Calculations on one W adatom on monolayer WS$_{2}$ stretched biaxially by 1.5% with r2SCAN+rVV10 (remark: the adatom is metastable, as it's lower once it enters or rearranges the surface) yield a distance to the nearest S atom (at its lowest site) of 2.42 Å, a height above the clean surface's outermost atom (at its lowest site) of 1.51 Å, a Bader charge (at its lowest site) of 0.63 e and a magnitude of its Hirshfeld spin moment (at its lowest site) of 4.01 μB.
With r2SCAN+rVV10, we obtain for a single Fe adatom on monolayer 1T-SnS2 (remark: may depend on the cell and k-mesh) a distance to the nearest S atom (at the easiest hop's saddle) of 2.18 Å, a height above the clean surface's outermost atom (at the easiest hop's saddle) of 0.52 Å, a Bader charge (at the easiest hop's saddle) of 0.80 e and a magnitude of its Hirshfeld spin moment (at the easiest hop's saddle) of 2.97 μB.